{"compound": "HCl-modified monoclinic HfO2(-111) (0.8 HCl/nm², starting from the bare surface)", "system": "recoil ejection of HfCl from the surface, whole-group outward normal kick of HfCl (shared ligands counted), surface bonds 6 Hf-O + 2 Cl-Hf, Hf depth 1.82 Å below the highest atom, 1.31 nm² cell at 0 K", "method": "r2SCAN molecular dynamics", "remark": "not checked against measurements; it passes close to another atom; a weaker kick sends it skimming sideways, and might free it in the end; the threshold for a recoil of one of its atoms alone could be quite different", "threshold recoil energy (at which the Hf leaves as HfClO2) [eV]": 22.5}